DFT results

A15 Nb3Si; r2SCAN meta-GGA; bulk modulus K 185 GPa
Dy2Se2S in Immm, orthorhombic; r2SCAN+rVV10; bulk modulus K 52 GPa